| Crystal | Symmetry | System | Theory | Remark | Result |
|---|---|---|---|---|---|
| diamond cubic Si | - | Si interstitial next to substitutional Sb, spin state with total moment 0 μB for defect charge +1 and 1 μB for defect charge 0, metastable form of the defect at charge +1 | HSE06 hybrid DFT | it has rearranged away from the named sites | mass-weighted displacement ΔQ between the charge states (+1/0) 1.28 amu^½ Å; largest displacement of an atom between the charge states (+1/0) 0.09 Å |
| wurtzite GaN | P63mc | Fe on Ga's site next to Zn on Ga's site, charge 0, spin 2, about C1 symmetry, nucleus: Ga with 4 N at 1.94 to 1.96 Å, 3.2 Å from the atom with the most spin | DD-PBE0 on HSE06 geometries | - | quadrupole coupling eQVzz/h of ⁶⁹Ga 8.85 MHz; net spin on the atom (in its Voronoi cell) 0.016 electrons |
| amorphous In-Ga-Zn oxide (In:Ga:Zn = 3:1:1) | - | Zn atom (bonded to 6 O at 2.00 to 2.39 Å), defect-free, quenched sample 8 | HSE06 on r²SCAN geometries | such values missed their lab check; a learned potential made the glass | quadrupole coupling C_Q of ⁶⁷Zn -17.5 MHz |
| clean CoSi<sub>2</sub>(111) with the surface stacking sequence Si/Co/Si | - | surface Co atom (bonded to 7 Si, and to I of the adsorbate; 0.5 Å below the adsorbate-free surface's top heavy atom; one of 2 alike) beside intact adsorbed HfI4, coverage = 0.91/nm2 | r²SCAN ΔSCF on r²SCAN+rVV10 geometries | its lab check passed, but had no case like this; its calibration, in a metal, may not carry over; at best metastable, as a reacted form is lower | core-level Co 2p3/2 binding energy (from the Fermi level, calibrated to one measured line) 778.30 eV |
| monoclinic ZrO2 | P21/c | Cl on O's site next to N on O's site, charge -1, spin 1/2, on the O site with 4 Zr at a mean 2.21 Å and the O site with 3 Zr at a mean 2.09 Å, about C1 symmetry, nucleus: Zr with 7 O at 2.04 to 2.31 Å, 3.27 Å from the atom with the most spin | r²SCAN on HSE06 geometries | hardly checked against measurements for such a metal; the orbital term is left out, and may be large; the isotropic part lacks core polarization; in a test radical the isotropic part was over 25% off the all-electron value | axial ⁹¹Zr hyperfine coupling b (A∥ = a + 2b) -0.68 MHz |
| the reaction Al(N(CH3)2)I* → AlI* + N(CH3)2* on Al/Cu-terminated θ-CuAl2(101) | - | - | rev-vdW-DF2 | - | Al-N distance in the transition state (breaking bond) 2.95 Å; magnitude of the transition state's imaginary frequency (rigid slab) 34 cm-1; net Bader charge on the adsorbate in the transition state -0.51 e; zero-point correction to the forward barrier -0.04 eV |
| ZrSe<sub>2</sub> monolayer capped by SnSSe (Se-Sn-S from the bottom), with the cap layer shifted 7/12 of the long in-plane cell diagonal from AbC CaB stacking | - | site labels read bottom to top with capitals for anions, layers strained to one common lattice, AbC AbC stacking at 1/3 | r²SCAN+rVV10 | not checked against measurements | energy relative to AbC AbC stacking 19.98 meV per unit cell; interlayer spacing between the facing atomic planes 3.242 Å; electrostatic potential step (vacuum above minus below) -326.4 mV |
| reactant complex of the gas-phase abstraction Al(CH3CH(CH3)O)(CH3)2 + O → Al(CH3CH(CH3)O)(CH2)(CH3) + OH | - | spin triplet | PW6B95-D3(BJ)//ωB97X-D3(BJ) | not checked against measurements | enthalpy at 298 K relative to the separated reactants -154.9 kJ/mol |
| BN | P6<sub>3</sub>mc, No. 186 | wurtzite phase, under uniaxial tensile stress in the [0001] direction | r2SCAN meta-GGA | - | Young's modulus (at small strain) 1051 GPa |
| α-cristobalite SiO2(101) with 4.9 single silanols per nm² | - | C atom (in C2H8NOSi; bonded to 3 H and N; one of 2 alike) of the adsorbed product of the step O-SiH(NMe2)2* + H2O → O-SiH(NMe2)(OH)* + HNMe2 (earlier: SiH(NMe2)3 binds at O-H and loses NMe2 as HNMe2), coverage 0.61 per nm² | PBEsol ΔSCF on r²SCAN+rVV10 geometries | not checked against measurements; the product may have lower forms | core-level C 1s binding-energy shift (relative to C bonded to 3 H and N in gaseous SiH(NMe2)3) 0.12 eV |
| (N<sub>2</sub>)_i in amorphous In–Ga–Zn–O (In:Ga:Zn = 2:3:1) | - | - | HSE06 hybrid DFT | a learned potential made the glass; not checked against measurements; a lower hop is often missed; one hop doesn't show how mobile it is | standard deviation over sites beside voids of the lowest single-hop barrier (charge 0, N2 moves to another place) 0.71 eV |
| hydroxylated monoclinic HfO<sub>2</sub>(001) surface (7.6 bridging OH/nm²) | - | C atom (bonded to H and 2 C) of intact adsorbed acetylacetone (enol), coverage = 0.95/nm2 | r²SCAN ΔSCF on r²SCAN+rVV10 geometries | not checked against measurements; at best metastable, as a reacted form is lower | core-level C 1s binding-energy shift (relative to C bonded to H and 2 C in gaseous Hacac) -0.33 eV; initial-state part of the C 1s shift (relative to C bonded to H and 2 C in gaseous Hacac) 0.74 eV; final-state (screening) part of the C 1s shift (relative to C bonded to H and 2 C in gaseous Hacac) -1.07 eV |
| Mo | Im-3m | randomly placed Ta atoms on Mo sites, 25.0 per 100 lattice sites | DFT (PBEsol) | - | density 12.4 g/cm³; volume change from the perfect crystal with as many sites (uncertain by 0.5 points or more) 3.2 % |
| ZrSiO4 | I41/amd | N on O's site next to P on Si's site, charge -1, spin 1/2, about C1 symmetry, nucleus: Zr with 8 O at 2.20 to 2.32 Å, with the most spin | DD-PBE0 on HSE06 geometries | hardly checked against measurements for such a metal; this charge is never the stable one; much of the isotropic part may be the PAW potential's error; the isotropic part is numerically unsure by about 3 MHz; the orbital term is left out, and may be large; the isotropic part lacks core polarization | isotropic ⁹¹Zr hyperfine coupling a 180 MHz |
| ferroelectric LiNbO<sub>3</sub> | R3c, No. 161 | K dopant on a Nb site | HSE06 hybrid DFT | the host's gap is unsure | transition level above valence band (+4/+2) 1.47 eV; transition level below conduction band (+4/+2) 3.66 eV; transition level above valence band (+2/0) 1.85 eV; transition level below conduction band (+2/0) 3.28 eV; transition level above valence band (0/-2) 2.10 eV; transition level below conduction band (0/-2) 3.03 eV |
| 2H-MoSe<sub>2</sub> (P63/mmc) substitutionally doped with sulfur to 6.7×10²⁰ cm⁻³ (2.08% of the selenium sites) | - | bulk layered material, ordered neutral dopants, lattice constants fixed at pristine r2SCAN+rVV10 values, SOC neglected | LAK on r²SCAN+rVV10 geometries | not checked against measurements | band velocity relative to the undoped band's (corrected for the array's band folding, conduction band, at the level that one electron per dopant would reach) 0.99; spectral weight kept by the unfolded band (conduction band, at the level that one electron per dopant would reach) 100 %; share of the band on S (conduction band, at the level that one electron per dopant would reach) 0.5 %; share of the band on the replaced atom before doping (conduction band, at the level that one electron per dopant would reach) 0.5 % |